The reaction Si-N + CH3OH → Si-OCH3 + H-N of one molecule with one Si-N bond in Si₄₄N₆₂H₂₆ supercell representing amorphous SiN:H with 20 at% H (at one 1.79 Å bond picked for a low transition state and for a low product, with the attacked Si bonded to 1 H and 3 N, and the leaving N to 1 H and 2 Si at angles of 109° and 136° to the bond) was studied in r²SCAN+rVV10 (remark: the glass is a bond-switching model), where its calculated gap of the cell at Γ (before the molecule comes) equals 4.42 eV and its calculated gap of the cell at Γ (with the molecule beside it, before it reacts) equals 4.39 eV.